rhombohedral HgCa2Br6 in R-3, #148 was studied in hybrid DFT (HSE06), where its calculated electronic band gap equals 3.4 eV.